SiMe3(NEt2) adsorbed on amorphous Si3N4 with 4.3 NH2 and 4.3 NH per nm², not dissociated, surface concentration 0.86E14 cm-2 by RPBE-D3//r2SCAN+rVV10 (remark: not checked against measurements; one small patch, and a learned potential made the glass; the surface is metastable, as it has a lower form) → adsorption energy (negative if bound) -0.86 eV
3C-SiC [F-43m], Mn on C's site, charge +2, 3 unpaired electrons, Mn relaxed off the site, like an interstitial beside a vacancy, no free-carrier scattering, 1e20 defects/cm³ by r2SCAN + T-matrix and Boltzmann transport (remark: this method missed its lab check on dopants that give free carriers; the defect's scattering is probably a little low; leaves out scattering by the defect's spin or reorientation) → mean phonon-defect scattering rate from the force-constant change alone (2 THz) 0.58 ns⁻¹, mean phonon-defect scattering rate from the force-constant change alone (3 THz) 4.4 ns⁻¹, mean phonon-defect scattering rate from the force-constant change alone (4 THz) 34 ns⁻¹, mean phonon-defect scattering rate from the force-constant change alone (6 THz) 110 ns⁻¹, mean phonon-defect scattering rate from the force-constant change alone (8 THz) 190 ns⁻¹, mean phonon-defect scattering rate from the force-constant change alone (12 THz) 150 ns⁻¹
isolated Rb⁰–Tc⁰ atom pair, lowest state identified, atoms colliding head-on, vs. initial relative kinetic energy by scalar-relativistic PBE0 (remark: not checked against measurements) → distance of closest approach (at 1 eV) 2.229 Å, distance of closest approach (at 3 eV) 1.952 Å, distance of closest approach (at 10 eV) 1.683 Å, distance of closest approach (at 30 eV) 1.434 Å, distance of closest approach (at 100 eV) 1.150 Å, distance of closest approach (at 300 eV) 0.905 Å
RhCl(CO) adsorbed on Rh(111) already carrying 7.9 O adatoms per square nanometre, in-plane cell area 1.01 nm² by rev-vdW-DF2 (remark: this method missed its lab check on clean surfaces; the layer rearranges into a higher form than its reference, and a lower one may exist; the search may have missed a lower arrangement of the layer) → formation energy (against Rh(s), CH4(g), H2O(g), HCl(g) and H2(g)) 2.08 eV, change in adsorption energy from the clean surface (positive if weaker) 1.67 eV